First-principles data

tetragonal P42/nmc phase of ZrO2 in which germanium replaces 12.5% of the cations and fills consecutive cation planes normal to the polar phase's a axis one at a time, stress-free, Zr28Ge4O64 cell by r2SCAN+rVV10 (remark: this method missed its lab check) → ΔE vs. Pca2_1 9.0 meV per formula unit